Calculated properties

Q: What does r²SCAN give for Ru_i in diamond (carbon) (remark: this charge state isn't settled)?
A: The d_min(Ru–C), q = 0 is 1.80 angstrom.

Q: What does r²SCAN give for Ru_i in 3C-carborundum [F-43m] (remark: this charge state isn't settled)?
A: The d_min(Ru–C), q = -1 is 2.01 angstrom.